Simulation summary

## monoclinic BiSnBS₄ (No. 4)
r²SCAN+rVV10 with HSE06 band edges results
p-type doping limit above the VBM: 0.66 eV
n-type doping limit below the CBM: 0.91 eV

## rocksalt YN (No. 225)
r²SCAN with HSE06 band edges results
p-type doping limit above the VBM: 0.05 eV
n-type doping limit below the CBM: -2.58 eV

## Cu3N (Pm-3m)
r²SCAN with HSE06 band edges results
p-type doping limit above the VBM: 0.62 eV
n-type doping limit below the CBM: -0.45 eV

## monoclinic ErMoO₄Cl (No. 12)
r²SCAN with HSE06 band edges results
remark: only lower bounds
p-type doping limit above the VBM: 0.86 eV
n-type doping limit below the CBM: -0.01 eV

## tetragonal CdGeN₂ (No. 122)
r²SCAN with HSE06 band edges results
p-type doping limit above the VBM: 1.17 eV
n-type doping limit below the CBM: -1.24 eV

## příbramite (CuSbSe2) (Pnma)
r²SCAN+rVV10 with HSE06 band edges results
p-type doping limit above the VBM: -0.23 eV
n-type doping limit below the CBM: 0.51 eV

## monoclinic RbSb₂ (No. 12)
r²SCAN+rVV10 with HSE06 band edges results
p-type doping limit above the VBM: -0.89 eV
n-type doping limit below the CBM: -0.19 eV

## α-PbO
r²SCAN+rVV10 with HSE06 band edges results
p-type doping limit above the VBM: 0.04 eV
n-type doping limit below the CBM: -0.58 eV

## BaAg2SnSe4 (I222)
r²SCAN+rVV10 with HSE06 band edges results
p-type doping limit above the VBM: -0.99 eV
n-type doping limit below the CBM: 0.62 eV

## triclinic Nb₂O₅ (No. 1)
r²SCAN with HSE06 band edges results
p-type doping limit above the VBM: 1.51 eV

## tetragonal BaTe₃ (No. 113)
r²SCAN+rVV10 with HSE06 band edges results
p-type doping limit above the VBM: -0.14 eV
n-type doping limit below the CBM: 0.25 eV

## Ag2CdSnSeS3 (Cm)
r²SCAN+rVV10 with HSE06 band edges results
p-type doping limit above the VBM: 0.37 eV
n-type doping limit below the CBM: 0.06 eV

## anti-K2NiF4-type Ca₄Sb₂O
r²SCAN+rVV10 with HSE06 band edges results
p-type doping limit above the VBM: -0.73 eV
n-type doping limit below the CBM: -0.59 eV

## monoclinic Cu₁₀Te₄S₁₃ (No. 8)
r²SCAN with HSE06 band edges results
p-type doping limit above the VBM: -0.21 eV
n-type doping limit below the CBM: 0.44 eV

## monoclinic MgBe₂Te₃ (No. 9)
r²SCAN+rVV10 with HSE06 band edges results
p-type doping limit above the VBM: -0.39 eV
n-type doping limit below the CBM: 0.66 eV

## scheelite-type YVO₄
r²SCAN with HSE06 band edges results
remark: only lower bounds
p-type doping limit above the VBM: 1.29 eV
n-type doping limit below the CBM: -0.32 eV

## monoclinic GaAl₂Sb₃ (No. 9)
r²SCAN+rVV10 with HSE06 band edges results
p-type doping limit above the VBM: -0.64 eV
n-type doping limit below the CBM: 0.15 eV

## Sr3Co(CN)3 (P63/m)
r²SCAN with HSE06 band edges results
p-type doping limit above the VBM: 0.37 eV
n-type doping limit below the CBM: -0.10 eV

## tetragonal Ti₂Pd₂AlSb (No. 122)
r²SCAN with HSE06 band edges results
p-type doping limit above the VBM: 0.77 eV
n-type doping limit below the CBM: -0.30 eV

## HP-clinoenstatite MgSiO₃
r²SCAN with HSE06 band edges results
remark: only lower bounds
p-type doping limit above the VBM: 0.87 eV
n-type doping limit below the CBM: 0.87 eV

## tetragonal Ag₂MgSnS₄ (No. 111)
r²SCAN with HSE06 band edges results
p-type doping limit above the VBM: 0.32 eV
n-type doping limit below the CBM: 0.35 eV

## rhombohedral Ag₂Cd₃P₁₀ (No. 160)
r²SCAN with HSE06 band edges results
p-type doping limit above the VBM: 0.50 eV
n-type doping limit below the CBM: 0.44 eV

## orthorhombic BaAl₄S₇ (No. 31)
r²SCAN with HSE06 band edges results
remark: only lower bounds
p-type doping limit above the VBM: 0.25 eV
n-type doping limit below the CBM: 1.01 eV

## CaGa2Se4 (I422)
r²SCAN+rVV10 with HSE06 band edges results
remark: only lower bounds
p-type doping limit above the VBM: 0.56 eV
n-type doping limit below the CBM: 0.76 eV

## monoclinic Ba₃Si₄P₆ (No. 11)
r²SCAN with HSE06 band edges results
p-type doping limit above the VBM: -0.19 eV
n-type doping limit below the CBM: -0.29 eV

## rhombohedral BiSbTe₃ (No. 160)
r²SCAN+rVV10 with HSE06 band edges results
p-type doping limit above the VBM: -0.22 eV
n-type doping limit below the CBM: 0.17 eV

## orthorhombic ZnSeO₃ (No. 62)
r²SCAN with HSE06 band edges results
p-type doping limit above the VBM: 0.99 eV
n-type doping limit below the CBM: 2.47 eV

## monoclinic Sm₂CoScO₆ (No. 14)
r²SCAN with HSE06 band edges results
remark: only lower bounds
p-type doping limit above the VBM: 0.20 eV
n-type doping limit below the CBM: 1.35 eV

## Hg3Se2Cl2 (I213)
r²SCAN+rVV10 with HSE06 band edges results
p-type doping limit above the VBM: 0.81 eV
n-type doping limit below the CBM: 0.11 eV

## hexagonal La₂O₃
r²SCAN with HSE06 band edges results
p-type doping limit above the VBM: 1.20 eV

## cubic MgCd₇Te₈ (No. 216)
r²SCAN+rVV10 with HSE06 band edges results
p-type doping limit above the VBM: -0.04 eV
n-type doping limit below the CBM: -0.19 eV

## double perovskite Ca₂ScSbO₆
r²SCAN with HSE06 band edges results
p-type doping limit above the VBM: 1.57 eV
n-type doping limit below the CBM: 1.60 eV